Calculated properties

formula, symmetry, case, method, remark, result
Al2Mo3O12, Pbcn, Si on Al's site, r2SCAN with HSE06 band edges, further charges may be stable, (0/+1) CTL above the VBM 3.66 eV; (0/+1) CTL below the CBM 1.62 eV
(001) C12H12Br3N2Sb surface, #2, "outermost layer Br, subsurface 2 H", r2SCAN+rVV10, -, directionally averaged tensile surface stress 0.1 N/m
boron nitride, #194, "interstitial tin diffusion, hexagonal, charge state 0, unpaired electrons: 2", r2SCAN meta-GGA, -, migration barrier in the (0 0 1) plane 0.01 eV
(001) NbS2F2 surface, #2, "outermost layer S, subsurface SF2, from the bulk band edges", HSE06 hybrid DFT, -, IP 6.09 eV
P2O5, Fdd2, "F on O's site, site 16b at 0.08 0.31 0.02", r2SCAN with HSE06 band edges, -, "zero-phonon line (ZPL) for hole capture at q = -1 4.22 eV; relaxation energy E_rel (hole capture, initial charge -1) 2.07 eV; ⟨ħω⟩ (h⁺ capture, initial q = -1) 70 meV; lower limit on the Huang–Rhys factor for hole capture by a center of charge -1 29.7; classical nonradiative hole-trapping barrier (defect charge -1 before capture) 0.56 eV; vertical emission energy for radiative hole capture by the -1 state 2.15 eV"
(10-12) GaZr4C3 surface, #194, "outermost layer half a plane of Zr, subsurface C, Ga, half a plane of Zr, ZrC, half a plane of Zr, Zr, 2 C, C, Ga, Zr, half a plane of Zr and ZrC", r2SCAN meta-GGA, -, electron work function 3.31 eV
zinc blende ZnTe, -, hydrogen in an interstitial position, HSE06 hybrid DFT, -, (−1/+1) CTL above the VBM 1.16 eV; (−1/+1) CTL below the CBM 1.16 eV
(100) Sn2OF2 surface, #12, "outermost layer Sn, subsurface 2 F, from the bulk band edges", HSE06 hybrid DFT, -, conduction band minimum below the vacuum level 2.13 eV